First-principles data

beta-Ga2O3 (space group C2/m), N_{O}–Cl_{O} pair, in its lowest form at each charge
functional: DFT-HSE06
remark: the pair may not be bound; the supercell may bias an open shell's anisotropy; its two charges lie on unlike sites or axes; not checked against measurements
transition level above the valence band top at a hydrostatic volume change of -1.5% (+2/+1): 1.281 eV
transition level above the valence band top at a hydrostatic volume change of +1.5% (+2/+1): 1.365 eV
transition level above the valence band top at -2% biaxial strain in the (001) plane (+2/+1): 1.061 eV
transition level above the valence band top at +2% biaxial strain in the (001) plane (+2/+1): 1.474 eV
transition level above the valence band top at -1% strain under uniaxial stress along [100] (+2/+1): 1.240 eV
transition level above the valence band top at +1% strain under uniaxial stress along [100] (+2/+1): 1.404 eV

electron-induced heterolysis SnF(NH2)2 → SnF(NH2)⁺ + NH2⁻ in the gas phase
functional: CCSD(T)//ωB97X-D3(BJ)
remark: not checked against measurements
thermochemical threshold energy at 0 K: 9.50 eV

gaseous LaOBr⁻, doublet, anion of: bromooxolanthanum
functional: ωB97X-D3(BJ)
zero-point energy: 0.066 eV

an O vacancy in amorphous Ga-Zn oxide (Ga:Zn = 5:1), 174-atom sample no. 2
functional: HSE06 (relaxed in HSE06)
remark: a learned potential made the glass; not checked against measurements
long-range migration barrier from the deepest site (charge +2): 1.76 eV

GaCl/hydroxylated α-Al2O3(0001), bridging OH density 15.3 nm⁻², coverage 0.73 per nm², intact
functional: ωB97M-V//r2SCAN+rVV10
remark: not checked against measurements; partly dissociated, with a bond stretched by over 18%
adsorption energy (negative if bound): -1.09 eV

gaseous FeCp(CO), name: carbonyl(cyclopentadienyl)iron
functional: ωB97M-V without VV10//ωB97X-D3(BJ)
dipole moment: 1.07 D

slab model of the tetragonal ZrO2 (110) surface (P42/nmc, free-standing, 2 cation layers), indexed on a 3.6 × 3.6 × 5.2 Å cell, with 2 H2O taken up on each face per 26 Å² cell
functional: r2SCAN+rVV10
remark: not checked against measurements; sensitive to the arrangement of H; the k-mesh can miss a band edge
electron affinity (from the bulk band edge, mean of both faces): 1.46 eV

gas-phase reaction between RhCl(PF3)2 and SiH2 yielding the insertion product Rh(SiH2Cl)(PF3)2
functional: r2SCAN-D4//ωB97X-D3(BJ)
remark: the same calculation in ωB97M-V missed its lab check on activation energies
activation enthalpy at 298 K (from separated reactants, singlet path): -212.2 kJ/mol

Mo (110), bare, reaction PhCOOH → C7H5O2* + H* (by C-H scission; PhCOOH = benzoic acid), 1.12 nm² cell
functional: r2SCAN+rVV10
remark: this method missed its lab check on barriers
activation barrier (from the adsorbed state): 1.07 eV
transition-state energy (relative to the separated reactants): -3.17 eV

low-cristobalite SiO2(101) with 4.9 single silanol groups per square nanometre, reaction O-SiPh(OMe)2* + H2O → O-SiPh(OH)(OMe)* + MeOH (co-reactant's ligand exchange; following O-H* + SiPh(OMe)3 → O-SiPh(OMe)2* + MeOH; the grafted Si is bonded to one O of the surface), 1.63 nm² cell
functional: r2SCAN+rVV10
zero-point correction to the activation barrier (from the adsorbed state): -0.09 eV
zero-point correction to the transition-state energy (relative to the separated reactants): 0.03 eV
zero-point correction to the adsorption energy before reaction: 0.11 eV
zero-point correction to the reaction energy (from the separated reactants to the separated products): 0.06 eV

the reaction Mo(N(CH3)2)* + H* → Mo* + HN(CH3)2* on Si-terminated hexagonal MoSi2(10-11)
functional: harmonic transition-state theory on RPBE//rev-vdW-DF2
remark: the saddle is only one stage's, and another may be higher; DFT didn't follow the whole path
log10 of the forward rate constant in s⁻¹ (200 °C, per site at unit coverages): -7.0
log10 of the forward rate constant in s⁻¹ (300 °C, per site at unit coverages): -3.6
log10 of the forward rate constant in s⁻¹ (400 °C, per site at unit coverages): -1.1
log10 of the backward rate constant in s⁻¹ (300 °C, per site at unit coverages): 6.3

clean amorphous InGaZnO4, C atom (bonded to 2 H, C and Zn, and to Zn of the surface) of intact adsorbed ZnEt2, coverage 0.86 per nm²
functional: HSE06 ΔSCF on r2SCAN+rVV10 geometries
remark: its lab check passed, but had no case like this; one small patch, and a learned potential made the glass; at best metastable, as a reacted form is lower
core-level C 1s binding energy (from the vacuum level of the adsorbate-free surface, calibrated to one measured line): 290.39 eV